Crystal; Symmetry; Case; Functional; Result
CrPt7; P-1; -; PBEsol; "lattice parameter a 3.869 Å; cell length b 4.763 Å; cell length c 7.283 Å; mass per unit volume 20.06 g cm⁻³; mean nearest-neighbour (NN) spacing 2.703 Å; avg. distance from Cr to its 12 NNs 2.720 Å"
Hf2Ge3SiN8; Cm; In substituting for Ge (3-fold site), 1 in 6; r2SCAN; "computed largest gap near EF 1.857 eV; computed energy gap between occupied and unoccupied states 0.000 eV"
Nb3Sc6LiNa2N12; No. 42; -; MACE-MPA-0 (machine-learned potential); "S-wave velocity of the polycrystalline material 4.855 km/s; Debye temperature from elastic wave velocities 708.9 K"
Pt5CoSc3La6; No. 6; intermediate pair configuration; r2SCAN; "D(E) averaged from about 0.4 eV below to about 0.4 eV above EF 0.930 states/eV per atom; pair association energy (negative favors association) -0.055 eV"
Sc3CAs; Cmcm; neutral As interstitial, 30-atom cell; r2SCAN; largest displacement of a host atom 2.382 Å
Al5Ni2CoRu2; No. 123; neutral V_Ni, supercell of 40 atoms; r2SCAN; largest displacement of a host atom 0.052 Å
TiMoCN; P3; neutral C vacancy, 36-atom cell; PBEsol; D(E) averaged from about 0.4 eV below to about 0.4 eV above EF 0.407 states/eV per atom
YB2C2 (101) surface; No. 140; film 6.4 angstroms in thickness; r2SCAN; electron work function 3.0 eV